crystal, symmetry, case, functional, remark, result
antiperovskite MgCo₃C, Pm-3m, "substitutional Li impurity at the Mg site, sublattice concentration 1/8", r2SCAN+rVV10, -, DOS within ~0.4 eV of EF 0.568 states/eV per atom; spin polarization P close to the Fermi level -7.55 %; highest spin moment of any atom 0.963 μB
Y₂S₂Se, Immm, -, HSEsol, -, me* 0.43 m_0
(110) TaMoN surface, P4/nmm, 4.3 Å thick layer, SevenNet-l3i5 (machine-learned potential), -, surface energy per unit area 2.18 J m-2
(110) MgTaNi₂ surface, P4/mmm, 6.5 Å thick layer, SG4, -, DOS within ~0.2 eV of EF 0.684 states/eV per atom
WMo3CrC5, Amm2, "Cu substituting for Cr, 1 in 5", MACE-MPA-0 (machine-learned potential), -, substitutional energy 2.40 eV
Sc₃RhIn₃Sn₂, P31m, "neutral vacant Sn site, 27 atoms/cell", HSE06, -, DOS within ~0.4 eV of EF 0.357 states/eV per atom
NbWMoS6, P3m1, "neutral S interstitial, 36-atom cell", HSE12, "doubtful: the cell, or its vacuum, may be too small for this result", DOS within ~0.4 eV of EF 0.197 states/eV per atom
wurtzite GaP, -, "substitutional Se impurity at the Ga site, dopant: Se, 6.25%", revPBE0, -, calculated gap between the highest occupied and lowest unoccupied levels 1.235 eV; net spin magnetisation per cell 1 μB; highest spin moment of any atom 0.254 μB
ZrNi₂Si₃, C2/m, -, LDA, -, DOS within ~0.4 eV of EF 0.386 states/eV per atom
InGa₅Se₅S, Cm, "sheet, 1-layer slab", rVV10, -, cleaving energy 0.32 J m-2
Ba7Sb4O, C2/m, "neutral Ba vacancy (site 4 of 4), 36-atom cell, from the pure elements", PET-OMat-S (machine-learned potential), -, defect formation enthalpy ΔHf 2.16 eV
(100) MoCo₃Ni₄ surface, I4/mmm, 8.7 Å thick layer, HISS, doubtful, WF 4.01 eV
Ta8Co, I4/mmm, "(110) surface, 20.3 Å film", PET-OMat-S (machine-learned potential), -, surface energy per unit area 2.44 J m-2
Ti₂RhPtCu₂Al₂, P-4m2, "neutral antisite Al on the Cu sublattice (site 2 of 2), 32 atoms/cell", HSE03, -, DOS within ~0.4 eV of EF 0.393 states/eV per atom
Ta₂MoAlN₂, P2₁/m, "neutral vacant Mo site, 24-atom simulation cell, with respect to the elemental phases", HSE06, doubtful: it includes the strain energy of another functional's geometry, defect formation enthalpy ΔHf 1.79 eV
PdTeI₂, -, sheet, r²SCAN, -, a-axis lattice constant 4.041 Å; b-axis length 7.066 Å; distance between the outermost atomic planes 7.275 Å
K₂VCl₃F, Immm, -, LDA+U, not the ground state, calculated largest Eg near the Fermi energy 2.087 eV; calculated gap between the highest occupied and lowest unoccupied levels 2.087 eV
K₂CdSiTe₄, I-42m, -, PBEsol, -, heat of formation -0.58 eV/atom
Mg₃Y₃Cu₂Ga, P-62m, -, HSE06, doubtful, DOS within ~0.2 eV of EF 0.524 states/eV per atom
K3H2F, Immm, "(100) surface, 3.9 Å film", PBEsol, -, IP 3.61 eV
In₆ReO₁₂, R-3, -, HISS, -, calculated gap between the highest occupied and lowest unoccupied levels 2.085 eV; highest spin moment of any atom 0.572 μB
Sn2Ge2SSe7, Pm, "B substituting for Ge (next to 2 S and 4 Se), 1 in 4", rVV10, doubtful: the result may have an error that comes from the set-up or the analysis, average nearest-neighbor distance at the 6-coordinate dopant site 2.532 Å
(10-10) Hf₃Zr₃GaSb₂ surface, P-62m, 13.0 Å thick layer, PBEsol, -, DOS within ~0.2 eV of EF 0.989 states/eV per atom
ZrNb₃O₆, R-3, "substitutional vanadium impurity at the Zr site, sublattice concentration 1/4", r2SCAN+D3(BJ), "doubtful: the moment doesn't fit the electron count, so bands are partly filled on this k-mesh", net spin magnetisation per cell 1.222 μB; highest spin moment of any atom 1.509 μB
LaRuPd₂Al₄, R-3m, -, r2SCAN+SOC, -, DOS within ~0.4 eV of EF 0.390 states/eV per atom
MnCu3O4, Fmmm, -, SevenNet-l3i5 (machine-learned potential), -, bulk modulus K 129 GPa
ordered Ta₀.₂₅Nb₀.₇₅Mo, Pmmm, -, HSE06, -, DOS within ~0.4 eV of EF 0.603 states/eV per atom
(001) LaIr₄Ge₆ surface, I-42m, 13.4 Å thick layer, HSE06, -, WF 4.89 eV
trirutile Ta₂VO₆, -, "substitutional Lu impurity at the Ta site, sublattice concentration 1/8", r2SCAN+D3(BJ), not the ground state, net spin magnetisation per cell 10 μB; highest spin moment of any atom 1.995 μB
TaNb3C2, Pmn21, "(100) surface, 4.6 Å film", r²SCAN, -, average nearest-neighbor distance 2.100 Å; distance between the top and bottom atomic planes of the slab 3.092 Å; separation of the closest pair of atoms 2.051 Å
TeS2, C2, "Se substituting for S, 1 in 16", rev-vdW-DF2, -, substitutional energy 0.09 eV
(100) YCo₂BGe surface, I4mm, 7.4 Å thick layer, vdW-DF3-opt1, -, DOS within ~0.2 eV of EF 0.502 states/eV per atom